Computed values

CrTiAsO6 (P-31c) was studied in r2SCAN+U, where its energy offset ΔE to the next same-spin valence band equals 0.00 eV. Within r2SCAN+U, Li<sub>4</sub>CoFe<sub>3</sub>(PO<sub>4</sub>)<sub>4</sub> (Pm) is found to have an energy offset ΔE to the next same-spin valence band of 0.04 eV and an energy separation between the spin-up and spin-down valence-band maxima of 0.06 eV. Na<sub>2</sub>AgPbF<sub>8</sub> (Cmmm) was studied in r²SCAN, where its energy offset ΔE to the next same-spin valence band equals 0.45 eV. AgCrZrSe<sub>4</sub> (Imma) was studied in r²SCAN, where its energy offset ΔE to the next same-spin valence band equals 0.00 eV.